Calculated properties

1. Sr$_2$Cu$_3$As$_4$ [P$\bar{4}$m2]: DFT-r2SCAN density of states at the Fermi energy 0.18 per eV per atom